GaAsO4 (Cmmm) / r2SCAN, Reuss's bound at 300 K / Reuss bulk modulus at 300 K by r2SCAN: 185.4 GPa
Mn7Ni4Al5 (No. 215) / r2SCAN, Reuss's bound at 300 K / Reuss bulk modulus at 300 K by r2SCAN: 112.8 GPa
FeAl3N4 (P63mc) / r2SCAN, Reuss's bound at 300 K / Reuss bulk modulus at 300 K by r2SCAN: 196.9 GPa
HfNb3O6 (No. 148) / r2SCAN, Reuss's bound at 300 K / Reuss bulk modulus at 300 K by r2SCAN: 148.5 GPa
zinc-blende MgO / r2SCAN, Reuss's bound at 300 K / Reuss bulk modulus at 300 K by r2SCAN: 121.1 GPa [lab value: MgO (Fm-3m): bulk modulus = 162.2 GPa (298 K, isothermal)]
Sc2PS (No. 166) / r2SCAN, Reuss's bound at 300 K / Reuss bulk modulus at 300 K by r2SCAN: 96.8 GPa
Nd2Zn6PbGe2 (No. 38) / r2SCAN, Reuss's bound at 300 K / Reuss bulk modulus at 300 K by r2SCAN: 71.6 GPa
Cu3As (No. 59) / r2SCAN, Reuss's bound at 300 K / Reuss bulk modulus at 300 K by r2SCAN: 116.4 GPa
Mg6ZnBe5Si6O24 (No. 1) / r2SCAN, Reuss's bound at 300 K / Reuss bulk modulus at 300 K by r2SCAN: 137.7 GPa
Pt2HfO6 (Pnnm) / r2SCAN, Reuss's bound at 300 K / Reuss bulk modulus at 300 K by r2SCAN: 218.0 GPa
C15 HfCo2 (No. 227) / r2SCAN, Reuss's bound at 300 K / Reuss bulk modulus at 300 K by r2SCAN: 176.3 GPa [lab value: bulk modulus = 167 GPa]
Cd4BeS5 (No. 82) / r2SCAN, Reuss's bound at 300 K / Reuss bulk modulus at 300 K by r2SCAN: 64.5 GPa